DFT results

Ti$_4$TaC$_2$N$_3$ (R3m) / TPSS (remark: doubtful: it includes the strain energy of another functional's geometry) / ΔE$_f$ -1.40 eV/atom
SbGa$_3$N$_2$AsP (Cm) / PBE / electronic density of states near the Fermi level (within about 0.2 eV) 0.131 states/eV per atom
Sn$_3$N$_4$ (I$\bar{4}$3d) / PBEsol / average electron effective mass 0.10 mₑ
SnGe$_2$O$_6$ (C222) / rigid-ion Morse (force field) / mean atomic volume 19.2 Å³ per atom